* gaseous BMe2(hfac)⁻, doublet, anion of: (hexafluoroacetylacetonato)dimethylborane: ωB97X-D3(BJ) shortest distance from the central boron atom to a ligand carbon atom 1.612 angstrom, max. central atom-ligand distance d(B-C) 1.624 angstrom, center–ligand internuclear distance R(B–O) 1.540 angstrom, bond angle ∠(C–B–C) 116 °, minimum C-B-O angle 108 °, maximum C-B-O angle 109 °